Calculated properties

Calculations on CaSiP2 (space group C2/c) with DFT-r2SCAN yield an average Bader volume of Ca of 14.3 Å^3, an average Bader volume of Si of 8.5 Å^3 and an average Bader volume of P of 31.4 Å^3.